DFT results

orthorhombic CdHg2SSeTe (Imm2); PBE0 (remark: doubtful: it includes the strain energy of another functional's geometry); Cd3SSeTe–Hg3SSeTe mixing energy (Imm2 endmembers as reference) -9.853 meV/atom
CdHg5S2Se2Te2 (C2); DFT (r2SCAN); Cd3SSeTe–Hg3SSeTe mixing energy (Imm2 endmembers as reference) -7.692 meV/atom